First-principles data

Calculations on PtS₂ (#166) with r2SCAN+rVV10 yield an exfoliation energy (E_exf) of 20.7 meV Å⁻², an energy per atom required to isolate a layer from the bulk of 75 meV/atom and an exfoliation energy E_exf referenced to a more stable stacking sequence of 21.8 meV Å⁻².